Computed values

Q: What does r2SCAN meta-GGA give for a neutral oxygen vacancy (VO) in Ti$_{5}$Si$_{3}$O (P6$_{3}$/mcm, hexagonal) (36-atom supercell)?
A: The density of states within about 0.4 eV of the Fermi level is 0.536 states/eV per atom.

Q: What does r2SCAN meta-GGA give for Ti$_{2}$CaSrO$_{6}$ (Pmc2$_{1}$, orthorhombic)?
A: The lattice constant a is 7.713 Å, the lattice constant b is 5.473 Å and the lattice constant c is 5.498 Å.

Q: What does SOGGA give for Co$_{2}$Ba$_{2}$SiGe (Imma, orthorhombic)?
A: The density of states within about 0.4 eV of the Fermi level is 0.768 states/eV per atom.

Q: What does DFT (PBEsol) give for an arsenic atom occupying a selenium lattice site (AsSe) in Pb$_{4}$S$_{3}$Se (P$\bar{1}$, triclinic) (1 out of 4)?
A: The computed gap between filled and empty levels is 0.000 eV.

Q: What does HSE06 hybrid DFT give for a neutral cadmium interstitial (Cd$_{i}$) in ZnCdMg$_{2}$Se$_{4}$ (Cm, monoclinic) (32-atom supercell)?
A: The largest shift of a host atom is 0.282 Å.

Task: estimate the MS-PBEl result for Zr$_{3}$ScO (Pm$\bar{3}$m, cubic).
Answer: density of states within about 0.4 eV of the Fermi level 0.951 states/eV per atom

Q: What does MEAM (force field) give for Co$_{9}$Fe$_{2}$Mn (P4/mmm, tetragonal)?
A: The elastic constant C44 is 125.6 GPa and the Poisson's ratio (Hill average) is 0.335.

Task: estimate the r2SCAN+rVV10 result for Ir$_{4}$Zr$_{4}$SiGe$_{3}$ (Pm, monoclinic).
Answer: energy of formation -1.04 eV per atom

Q: What does DFT (PBEsol) give for Nb$_{2}$ZrHfN$_{4}$(11$\bar{2}$0) (P3m1, trigonal) (thickness t = 4.6 Å)?
A: The surface energy is 2.67 J/m².

Task: estimate the DFT (PBEsol) result for Sr$_{2}$GeAs$_{2}$ (P2$_{1}$/c, monoclinic).
Answer: volume 27.0 Å³ per atom

Q: What does HSE06 hybrid DFT give for In$_{2}$AgNi$_{2}$(11$\bar{2}$0) (P3m1, trigonal) (thickness t = 4.3 Å)?
A: The work function is 4.21 eV.

Task: estimate the MACE-MPA-0 (machine-learned potential) result for Yb$_{2}$La$_{2}$Se$_{5}$S (Cm, monoclinic) (remark: doubtful: it relaxed to a cell whose proportions differ from the given one's by over 8%).
Answer: elastic Debye temperature 178.3 K

Q: What does DFT (PBEsol) give for a (11$\bar{2}$0) slab of Zr$_{3}$C (thickness of about 8 Å, with substitution of the outermost Zr by Hf)?
A: The mean distance to the nearest neighbour is 2.378 Å, the height between the outermost atoms is 6.317 Å and the distance from a replaced site to the nearest atom of the rest of the film is 2.134 Å.

Task: estimate the HISS result for the (11-20) surface of EuAuAs (P63/mmc) (4.4 Å film).
Answer: net moment 2.33 μB per atom

Q: What does DFT-LDA give for a neutral arsenic vacancy (VAs) (next to 3 Al and 1 Ga) in Al$_{3}$Ga$_{3}$N$_{4}$As$_{2}$ (P3m1, trigonal) (36-atom supercell)?
A: The density of states within about 0.4 eV of the Fermi level is 0.108 states/eV per atom.

Task: estimate the r2SCAN meta-GGA result for MgCaLi$_{2}$Br$_{6}$ (R3, rhombohedral).
Answer: energy of formation -1.99 eV per atom